DFT results

Within DFT (r2SCAN), the (010) EuCuIn4 surface (Cmcm) (terminated by In over Eu) is found to have an E_vac − E_F of 3.8 eV.

Interstitial H in Ag2GaBS4 (I-4) (in the growth that favours it most) was studied in r2SCAN with HSE06 band edges, where its formation energy (charge +1, Fermi level at VBM) equals 0.41 eV and its formation energy (charge -1, Fermi level at VBM) equals 3.16 eV.

Within hybrid DFT (HSE06), the point defect V_F in Ag2ZnAlF7 weberite (reduced coordinates (0, 0.25, 0.86), position 4e) is found to have a transition level (+/-) above E_v of 2.91 eV and a transition level (+/-) below E_c of 0.97 eV.

Within hybrid DFT (HSE06), the point defect Ti_Ta in BaTa2O6 (P-31m) is found to have a transition level (+/-) above E_v of 1.14 eV, a transition level (+/-) below E_c of 4.80 eV, a double acceptor level (-/2-) above E_v of 5.10 eV and a double acceptor level (-/2-) below E_c of 0.83 eV.

The point defect V_La in La3CoWO6S3 (P63/m) was studied in r2SCAN with HSE06 band edges (remark: further charges may be stable), where its no-phonon line energy for electron trapping by the defect in charge state -2 equals 1.06 eV, its relaxation energy E_rel (electron capture, initial charge -2) equals 0.38 eV, its mean phonon energy ħω for electron capture at q = -2 equals 36 meV, its S (Huang–Rhys, lower bound) for e⁻ capture at q = -2 equals 10.7, its classical NMP barrier (e⁻ capture, initial charge state -2) equals 0.30 eV and its emission maximum assuming radiative electron capture by a center of charge -2 equals 0.68 eV.

The point defect V_Se in Ga2GeSe (I-42d) was studied in r2SCAN with HSE06 band edges (remark: further charges may be stable), where its zero-phonon line energy E_ZPL for capture of a hole by the defect with charge +1 equals 0.61 eV, its reorganisation energy λ for hole capture by a centre of charge +1 equals 0.41 eV, its average phonon energy ⟨ħω⟩ for hole trapping at a defect of charge +1 equals 14 meV, its lower bound on the Huang–Rhys factor S for hole capture in charge state +1 equals 30.3 and its classical hole capture barrier from the configuration coordinate diagram (initial charge +1) equals 0.02 eV.

The (10-14) surface of CaCo(CO3)2 (R-3) (ending in O over O and C, from the bulk band edges) was studied in hybrid DFT (HSE06), where its E_vac − E_VBM equals 6.9 eV.

the (131) Ca5VO6 surface (C2/m) (terminated by Ca5VO6 over Ca5VO6, from the bulk band edges) was studied in hybrid DFT (HSE06), where its E_vac − E_VBM equals 2.6 eV.

the (10-10) La5Si3O13 surface (P63/m) (terminated by 2 O over SiO, from the bulk band edges) was studied in DFT (r2SCAN), where its E_vac − E_CBM equals 3.7 eV.

Within r2SCAN with HSE06 band edges, the point defect B_Sn in rutile SnO2 (P42/mnm) is found to have a no-phonon line energy for electron trapping by the defect in charge state 0 of 1.26 eV, a relaxation energy E_rel (electron capture, initial charge 0) of 0.79 eV, a mean phonon energy ħω for electron capture at q = 0 of 64 meV, a S (Huang–Rhys, lower bound) for e⁻ capture at q = 0 of 12.4 and a classical NMP barrier (e⁻ capture, initial charge state 0) of 0.07 eV.

The point defect V_Se in Zn3BeSe4 (I-42m) was studied in r2SCAN with HSE06 band edges, where its zero-phonon line energy E_ZPL for capture of a hole by the defect with charge +1 equals 1.69 eV, its reorganisation energy λ for hole capture by a centre of charge +1 equals 1.17 eV, its average phonon energy ⟨ħω⟩ for hole trapping at a defect of charge +1 equals 16 meV, its lower bound on the Huang–Rhys factor S for hole capture in charge state +1 equals 73.1 and its classical hole capture barrier from the configuration coordinate diagram (initial charge +1) equals 0.06 eV.

Within r2SCAN+U, the (010) BaFe2(P2O7)F2 surface (Pmmn) (terminated by a half layer of Fe over O, from the bulk band edges) is found to have an E_vac − E_CBM of 1.9 eV.

the (101) NdMn2Si2 surface (I4/mmm) (terminated by Mn over Si) was studied in DFT (r2SCAN), where its E_vac − E_F equals 4.1 eV.

Within r2SCAN with HSE06 band edges, F on O's site in Sr2InTaO6 (P21/c) (site 4e at 0.19 0.02 0.26) (remark: further charges may be stable) is found to have a donor level (+/0) above E_v of 4.89 eV, a donor level (+/0) below E_c of 0.95 eV, an acceptor level (0/-) above E_v of 5.06 eV and an acceptor level (0/-) below E_c of 0.78 eV.

the (10-1) Pb2Ti4O9F2 surface (C2/m) (terminated by Pb over O, from the bulk band edges) was studied in DFT (r2SCAN), where its E_vac − E_CBM equals 3.3 eV.

Within hybrid DFT (HSE06), B migration by the interstitial mechanism in ZnSe (zinc-blende, charge +1) (remark: this method missed its lab check) is found to have a ΔE_m for three-dimensional migration of 0.79 eV.